DFT results

According to optB86b-vdW on r2SCAN geometries, Re on Si's site in MoSi2 (I4/mmm) (rich limits set by the pure elements or spontaneous vacancies, ignoring other compounds) (remark: not checked against measurements; may not be converged with the cell's size) has a solution energy of Re under Mo-rich conditions, relative to bulk Re of 3.28 eV and a solution energy of Re under Si-rich conditions, relative to bulk Re of 3.97 eV.
At the RPBE//r2SCAN+rVV10 level, the removal of one surface atom as Nb(g) on initially bare NbN(100), after replacing 10.3 N per nm² by O (0.78 nm² cell) (remark: not checked against measurements; a rebuilt layer, which a real surface needn't reach; an upper bound) shows a ΔE_rem (minimum over sites found, any ligands supplied by the surface) of 7.00 eV.